Task: estimate the DFT-r2SCAN result for Na2CeP2 (P-3m1).
Answer: electron effective mass in the ab plane 41 m0 and m_e* along c 38 m0

Task: estimate the r2SCAN+rVV10 result for PdCsHCl6 (P-1).
Answer: m_e* at 21° from [10−1] 4.2 m0, m_e* at 11° from [111] 8.1 m0 and m_e* at 19° from [01−1] 19 m0